First-principles data

V2MoWO10 (vanadium molybdenum tungsten oxide) [P-4, #81]; PBEsol (remark: not the ground state); largest spin moment on one atom: 0.990 μB
DyHBr2 [P63/mmc, #194]; r2SCANh; largest spin moment on one atom: 4.867 μB